DFT results

[rev-vdW-DF2] substitutional Hf impurity at a lattice site 4.6 Å beneath the (10-10) surface of Ru: height of Hf above the clean surface's top atoms = -4.56 Å, displacement of Hf from the lattice site = 0.03 Å, distance from Hf to the nearest Ru = 2.71 Å, Bader charge of Hf = 1.41 e, largest displacement of a host atom = 0.09 Å
[HSE] sinoite (Si2N2O), N(O)-V(O), charge 0, spin 1/2, about Cs symmetry, nucleus: O with 2 Si at 1.63 Å, 5.17 Å from the atom with the most spin, mean of 2 alike: principal ¹⁷O hyperfine value (smallest in size) = -1.97 MHz, principal ¹⁷O hyperfine value (middle in size) = -2.02 MHz, principal ¹⁷O hyperfine value (largest in size) = -3.22 MHz, core-polarization part of the isotropic ¹⁷O hyperfine coupling = 0.24 MHz